HSE06 predicts that an Au_{i}^0 center in monoclinic Ca3Au2Zn9 [C2/m] (28-atom cell, from the pure elements) (remark: doubtful: it includes the strain energy of another functional's geometry) has a defect formation energy of 0.38 eV.
HSE06 gives an Al_{Si} center in tetragonal CuInSiSe4 [I-4] (1 in 5) a substitution energy of 0.04 eV.
WC gives Zr substituting for Al (6-fold site) in δ-Al3Ni2 [P-3m1] (1 in 18) a density of states within about 0.4 eV of the Fermi level of 0.311 states/eV per atom.
HSE06 gives a Zn_{Al} center (next to 12 Al) in cubic NiAl7 [Fm-3m] (1 in 28) a density of states within about 0.4 eV of the Fermi level of 0.366 states/eV per atom.
SOGGA predicts that the (010) surface of RbKN4 [C2/m] (6.7 Å film) has a density of states within about 0.2 eV of the Fermi level of 0.699 states/eV per atom.
r2SCAN predicts that orthorhombic TaCuGaAl [Pmmm] has a lattice constant a of 3.789 Å, a lattice constant b of 3.887 Å and a lattice constant c of 3.959 Å.
PBEsol predicts that TiPtO4 [I41md] has an energy of formation of -1.83 eV per atom.
LDA gives a neutral Mg-on-Ga antisite in MgAu8Ga2 [P-1] (33-atom cell) a density of states within about 0.4 eV of the Fermi level of 0.259 states/eV per atom.